First-principles data

[DFT (r2SCAN)] tetragonal SnTi2Pb3O9 (space group P4/mmm), at 6 GPa: electron effective mass m* = 0.73 mₑ
[DFT (PBEsol)] monoclinic Cd4Te3S (space group Cm): electron effective mass m* = 0.05 mₑ